Calculations on ZrGeO4 [C2/m, #12] with HSE06 yield a theoretical direct band gap of 5.823 eV.
Calculations on P4O2S2TeSe [Cm] with PBEsol yield a theoretical direct band gap of 0.953 eV.
Calculations on LiAlCl4 [I-4] with PBE0 yield a theoretical direct band gap of 8.225 eV.
Calculations on AlIn5P4As2 [P3m1, #156] with HSE06 yield a theoretical direct band gap of 0.902 eV.
Calculations on NaAlTe2 [I-42d] with revM06 (remark: doubtful: it relaxed to a cell whose proportions differ from the given one's by over 8%) yield a theoretical direct band gap of 4.432 eV.
Calculations on Al3GaP3Sb [Cm, #8] (under uniaxial strain of -2% in the [010] direction) with HSE06 yield a theoretical direct band gap of 0.878 eV, a strain energy of 3.541 meV per atom and an applied uniaxial stress (σ > 0 for tension) of -2.545 GPa.
With r2SCAN, we obtain for InAlY2O6 [Cm, #8] (under biaxial strain of -2% in the (100) plane) a theoretical direct band gap of 3.455 eV.
Calculations on Ba2GeSe4 [Ama2, #40] with HSE06 yield a theoretical direct band gap of 2.944 eV.